DFT (r2SCAN) run on low-density amorphous structure of InGaZnO₄ at 5.53 grams per cubic centimetre, O atom (bonded to 1 In, 1 Ga and 1 Zn at 1.88 to 2.05 Å), defect-free, quenched sample 7 (remark: such values missed their lab check; a learned potential made the glass; the sign means little, as η is near 1) finished: electric quadrupole coupling constant C_Q of the O-17 nucleus = -4.69 MHz, EFG asymmetry parameter η = 0.98